Calculated properties

formula & space group & case & theory & remark & result \\
\hline
h-BN & P63/mmc & Be on B's site next to C on N's site, at the measured lattice, charge +1, spin 1/2, about Cs symmetry, nucleus: N with 3 B at 1.44 to 1.45 Å, 2.49 Å from the atom with the most spin, mean of 2 alike & PBEsol on HSE06 geometries & - & isotropic ¹⁴N hyperfine coupling a 2.61 MHz; axial ¹⁴N hyperfine coupling b (A∥ = a + 2b) 2.14 MHz; quadrupole coupling eQVzz/h of ¹⁴N 0.41 MHz; net spin on the atom (in its Voronoi cell) 0.041 electrons \\
aluminium nitride & - & V_Al-Ga_Al, charge -1, spin 1, about C1 symmetry, nucleus: N with 2 Al at 1.86 Å and 1 Ga at 1.92 Å, 3.53 Å from the atom with the most spin & r²SCAN on HSE06 geometries & in a test radical the isotropic part was over 25% off the all-electron value & isotropic ¹⁴N hyperfine coupling a 26.9 MHz; axial ¹⁴N hyperfine coupling b (A∥ = a + 2b) 17.5 MHz \\